Simulation summary

LDA run on monoclinic C₉H₆CrO₃ [P2₁/m, no. 11], at a pressure of 3 GPa finished: electron effective mass = 2.34 m_0
HSE06+D3 run on triclinic C₆H₁₂Se₂ [P-1, no. 2] finished: electron effective mass = 2.54 m_0
GGA-PBEsol run on scheelite-type YVO₄ [I4₁/a, no. 88], ε_[001] = -4.5%, uniaxial (remark: doubtful) finished: electron effective mass = 3.11 m_0
LDA run on monoclinic Li₈TeSe₃O₁₆ [P2, no. 3] finished: electron effective mass = 0.79 m_0